a 5-layer stack of BN in Ab Bc Ca Ac Ca stacking (anion positions in capital letters, lowest atomic plane first) was studied in optB86b-vdW (remark: not checked against measurements), where its valence band maximum relative to the vacuum above equals -5.718 eV and its conduction band minimum relative to the vacuum above equals -1.761 eV.
Within r²SCAN+rVV10, a 5-layer stack of MoS2 in AbA CaC BcB CaC AcA stacking (anion positions in capital letters, lowest atomic plane first) (remark: not checked against measurements) is found to have a valence band maximum relative to the vacuum above (at Γ) of -5.531 eV, a share of the valence band maximum on layer 1 from the bottom of 10 %, a share of the valence band maximum on layer 2 from the bottom of 32 %, a share of the valence band maximum on layer 3 from the bottom of 32 %, a share of the valence band maximum on layer 4 from the bottom of 21 % and a share of the valence band maximum on layer 5 from the bottom of 4 %.